DFT results

With r2SCAN, we obtain for TaAs (I41md) (-2% uniaxial strain along [100]) a calculated bandgap of 0.0 eV.
With GW (G0W0@HSE06), we obtain for hexagonal SrNiO3 (P63/mmc) (at 9 GPa) (remark: doubtful: the differences between the cells may be largely numerical noise or rounding) a calculated bandgap of 3.7 eV.
Calculations on Rb₂Pt₃S₄ (Fmmm) ((001)-plane biaxial strain: -3%) with PBEsol yield a calculated bandgap of 1.2 eV.
With PBEsol, we obtain for Hf₄Ru₅Li (P4/mmm) (lattice fixed to that of Hf₄Ru₅Zn) a calculated bandgap of 0.0 eV.